DFT results

We ran HISS on yttrium substituting for hafnium in ferroelectric orthorhombic hafnia (net spin 2 μB at charge +1 and 1 μB at charge 0) (remark: the same atoms are lower as another defect; such values missed their lab check) and found that its vertical emission energy for radiative electron capture at charge state +1 is 4.61 eV and its Franck-Condon photoionization energy for hole release from charge +1 is 2.35 eV.